1. clean (0001)-oriented α-Al<sub>2</sub>O<sub>3</sub> surface, Al atom (bonded to 2 C and Cl, and to 3 O of the surface) of intact adsorbed AlMe2Cl, coverage 0.73 × 10¹⁴ cm⁻²: r2SCAN on r2SCAN+rVV10 geometries Bader charge of Al (ground state) 2.45 e, Bader charge of Al (with the core hole, counting its charge) 2.60 e, adsorbate's gain of Bader electrons with the core hole (which overstates the charge transfer) 0.31
2. aluminum nitride, Se<sub>N</sub> defect, defect charge of +1: r²SCAN Bader charge of Al (mean over 4 atoms 2.3 Å from the defect's centre) 2.37 e, Bader charge of N (mean over 3 atoms 3.1 Å from the defect's centre) -2.39 e, Bader charge of Al (one atom 3.2 Å from the defect's centre) 2.40 e, Bader charge of N (mean over 8 atoms 3.2 Å from the defect's centre) -2.39 e, Bader charge of N (one atom 4.8 Å from the defect's centre) -2.42 e